Calculated properties

We ran RPBE on a single H adatom on Ru(0001) (remark: the same calculation in r2SCAN+rVV10 missed its lab check on barriers) and found that its Ea for hopping along the fast-diffusion direction is 0.135 eV. When dissociative electron attachment to gas-phase TiF4(PH3) yielding F⁻ and TiF3(PH3) is calculated with r2SCAN-D4//ωB97X-D3(BJ) (remark: not checked against measurements), the thermodynamic energy threshold E_thr at 0 K is 2.54 eV.